Computed values

Task: estimate the r2SCAN+D3(BJ) result for 1T-niobium disulfide.
Answer: DOS within ~0.2 eV of EF 0.597 states/eV per atom and mean Fermi speed 4.540 10⁵ m/s

Task: estimate the DFT (r2SCAN) result for CoIrSi₄ (cobalt iridium silicide) [P4/mmm, tetragonal].
Answer: DOS within ~0.2 eV of EF 0.284 states/eV per atom

Task: estimate the DFT (r2SCAN) result for molybdenum diphosphide [Cmc2₁, orthorhombic] (uniaxial strain ε = +1.5% along [100]).
Answer: DOS within ~0.2 eV of EF 0.170 states/eV per atom, E_strain 2.750 meV per atom and σ (uniaxial, tension positive) 3.962 GPa

Task: estimate the DFT (r2SCAN) result for TaV₅Rh₂ intermetallic [P4̄m2, tetragonal] (remark: doubtful: the average over energy may be far from the value at the Fermi level itself, and can even change the other way).
Answer: DOS within ~0.2 eV of EF 0.704 states/eV per atom

Task: estimate the DFT (PBEsol) result for Sr₂HfPt₄Ga₃ intermetallic [P4̄m2, tetragonal].
Answer: DOS within ~0.2 eV of EF 0.540 states/eV per atom

Q: What does TM give for MoNi₇ intermetallic [Fm3̄m, cubic]?
A: The DOS within ~0.2 eV of EF is 1.165 states/eV per atom, the degree of spin polarisation around EF is -31.27 % and the maximum spin magnetic moment on a single atom is 0.820 μ_B.

Task: estimate the hybrid DFT (HSE06) result for V2WSi6 [C222] (+2% uniaxial strain along [001], other dimensions held).
Answer: DOS within ~0.2 eV of EF 0.284 states/eV per atom, E_strain 7.825 meV per atom and σ (uniaxial, tension positive) 9.281 GPa

Q: What does r2SCAN+D3(BJ) give for Pd₃S (palladium sulfide) [Cmcm, orthorhombic] ((010) plane strained biaxially by +2%)?
A: The DOS within ~0.2 eV of EF is 0.370 states/eV per atom, the E_strain is 6.402 meV per atom and the mean in-plane stress σ∥ (positive = tensile) is 3.147 GPa.

Task: estimate the DFT (r2SCAN) result for Hf2FeSi2 [C2/m].
Answer: DOS within ~0.2 eV of EF 0.436 states/eV per atom

Q: What does DFT (PBEsol) give for K₅PtAgO₂ (potassium platinum silver oxide) [P4/mmm, tetragonal]?
A: The DOS within ~0.2 eV of EF is 1.014 states/eV per atom, the modulus of rigidity (Hill average) is 12.30 GPa, the aggregate Young's modulus Y (VRH) is 31.23 GPa, the elastic stiffness c11 is 46.46 GPa, the elastic stiffness c12 is 5.72 GPa and the elastic stiffness c13 is 8.60 GPa.

Task: estimate the vdW-DF2 result for NbAu₂Zn intermetallic [Fm3̄m, cubic] (keeping the NbRh₂Zn lattice).
Answer: DOS within ~0.2 eV of EF 0.628 states/eV per atom and mean Fermi speed 4.194 10⁵ m/s

Q: What does mBEEF give for B19 VPt?
A: The DOS within ~0.2 eV of EF is 0.956 states/eV per atom and the mean Fermi speed is 3.266 10⁵ m/s.

Task: estimate the hybrid DFT (HSE06) result for Sc₅NiAg₄ intermetallic [P4/mmm, tetragonal].
Answer: DOS within ~0.2 eV of EF 0.595 states/eV per atom

Q: What does HSE03 give for CaLaMn₄Ge₄ (calcium lanthanum manganese germanide) [P4/mmm, tetragonal]?
A: The DOS within ~0.2 eV of EF is 0.263 states/eV per atom, the degree of spin polarisation around EF is -22.88 % and the maximum spin magnetic moment on a single atom is 4.267 μ_B.

Q: What does rev-vdW-DF2 give for fluorite-type lead dioxide?
A: The DOS within ~0.2 eV of EF is 0.327 states/eV per atom and the mean Fermi speed is 2.051 10⁵ m/s.

Q: What does hybrid DFT (HSE06) give for In2Se [Fmm2] (on the lattice of In2Te)?
A: The DOS within ~0.2 eV of EF is 0.112 states/eV per atom.

Q: What does PBEsol+SOC give for ScPt2Zn2 [P4/mmm] (on the lattice of LaPt2Zn2)?
A: The DOS within ~0.2 eV of EF is 0.537 states/eV per atom.

Q: What does LDA+SOC give for UCoP₂ (uranium cobalt phosphide) [P4/nmm, tetragonal] (uniaxial strain ε = +2% along [001])?
A: The DOS within ~0.2 eV of EF is 1.835 states/eV per atom, the maximum spin magnetic moment on a single atom is 0.924 μ_B and the magnitude of the largest atomic orbital magnetic moment is 1.233 μ_B.

Task: estimate the DFT (PBEsol) result for HfRu₂Cu intermetallic [P4/mmm, tetragonal] (at p = 12 GPa).
Answer: DOS within ~0.2 eV of EF 1.059 states/eV per atom

Q: What does DFT (r2SCAN) give for LaNbCo₄ intermetallic [F4̄3m, cubic]?
A: The DOS within ~0.2 eV of EF is 1.270 states/eV per atom.

Q: What does N12 give for Ag₇Cu intermetallic [R3̄m, rhombohedral]?
A: The DOS within ~0.2 eV of EF is 0.269 states/eV per atom.

Task: estimate the hybrid DFT (HSE06) result for Pd₂Se₃ (palladium selenide) [R3̄m, rhombohedral] (keeping the Pd₂Te₃ lattice).
Answer: DOS within ~0.2 eV of EF 0.535 states/eV per atom

Q: What does DFT-LDA give for FeRh₂Ge (iron rhodium germanide) [Fm3̄m, cubic]?
A: The DOS within ~0.2 eV of EF is 1.382 states/eV per atom, the mean Fermi speed is 1.750 10⁵ m/s, the degree of spin polarisation around EF is -79.54 % and the maximum spin magnetic moment on a single atom is 2.766 μ_B.

Q: What does DFT (r2SCAN) give for VZnGa intermetallic [P6₃/mmc, hexagonal] (at p = 6 GPa)?
A: The DOS within ~0.2 eV of EF is 0.564 states/eV per atom, the degree of spin polarisation around EF is 15.36 % and the maximum spin magnetic moment on a single atom is 1.441 μ_B.

Task: estimate the optB88-vdW result for 1T-tantalum disulfide.
Answer: DOS within ~0.2 eV of EF 0.553 states/eV per atom, mean Fermi speed 4.871 10⁵ m/s, modulus of rigidity (Hill average) 33.64 GPa, aggregate Young's modulus Y (VRH) 82.51 GPa, elastic stiffness c11 164.3 GPa and elastic stiffness c12 35.71 GPa

Q: What does LAK give for SrGa2 [P6/mmm] (+4.5% uniaxial strain along [1-100], other dimensions held)?
A: The DOS within ~0.2 eV of EF is 0.450 states/eV per atom, the mean Fermi speed is 5.393 10⁵ m/s and the σ (uniaxial, tension positive) is 4.546 GPa.

Q: What does HSE12 give for TiTaIrNi5 [Pmm2] (-1% biaxial strain in the (010) plane)?
A: The DOS within ~0.2 eV of EF is 0.183 states/eV per atom, the E_strain is 3.051 meV per atom and the mean in-plane stress σ∥ (positive = tensile) is -4.210 GPa.

Q: What does hybrid DFT (HSE06) give for ZnSbAs [P3m1, trigonal]?
A: The DOS within ~0.2 eV of EF is 0.318 states/eV per atom and the mean Fermi speed is 9.603 10⁵ m/s.

Q: What does optB88-vdW give for V₂InO₆ (vanadium indium oxide) [C2/m, monoclinic]?
A: The DOS within ~0.2 eV of EF is 0.331 states/eV per atom, the degree of spin polarisation around EF is 94.81 % and the maximum spin magnetic moment on a single atom is 0.492 μ_B.

Task: estimate the DFT (PBEsol) result for NaCl-type mercury sulfide.
Answer: DOS within ~0.2 eV of EF 0.464 states/eV per atom, mean Fermi speed 6.024 10⁵ m/s and E − E(P3m1) 115.9 meV per atom

Task: estimate the DFT (r2SCAN) result for MgSc3Se [Cmmm].
Answer: DOS within ~0.2 eV of EF 0.742 states/eV per atom

Task: estimate the DFT (PBEsol) result for La₂Sc₄As₂S [Cm, monoclinic] ((001) plane strained biaxially by -0.8%).
Answer: DOS within ~0.2 eV of EF 0.952 states/eV per atom, E_strain 1.018 meV per atom and mean in-plane stress σ∥ (positive = tensile) -0.900 GPa